Simulation summary

tetragonal CuInPt2 (P4/mmm, tetragonal) by DFT (LDA) => near-Fermi-level density of states (DOS, window half-width ≈ 0.4 eV) 0.282 states/eV per atom
monoclinic AlAs12B10In (Cm, monoclinic) by DFT-PBE (remark: doubtful: it includes the strain energy of another functional's geometry) => heat of formation 0.11 eV atom⁻¹
orthorhombic titanium monosilicide(100) slab (Cmmm, orthorhombic), 9.1 Å film by DFT (LDA) => near-Fermi-level density of states (DOS, window half-width ≈ 0.2 eV) 0.824 states/eV per atom
Mg3ZnO4 (Pm), neutral Zn-on-Mg antisite (site 2 of 3), 32-atom cell by DFT-r2SCAN => computed maximum bandgap in the neighbourhood of the Fermi energy 2.960 eV, computed E_gap (HOMO-LUMO) 2.960 eV